Within HSE06, the (001) surface of Na2CO3 (space group C2/m) (ending in half a plane of Na over 2 O, from the bulk band edges) is found to have an electron affinity of -1.1 eV.
A (110) slab of Ba$_2$TiVO$_6$ (space group I4/mmm, no. 139) (top layer Ba$_2$O$_2$, then TiVO$_4$, from the bulk band edges) was studied in r²SCAN+U, where its electron affinity equals 1.4 eV.